We ran r²SCAN on rhombohedral Ca1 N2 Zr1 in R-3m, #166 and found that its average volume per atom is 13 A^3/atom. When Ag2FeCl4 in Cmmm is calculated with r2SCAN+rVV10, the average volume per atom is 23 A^3/atom.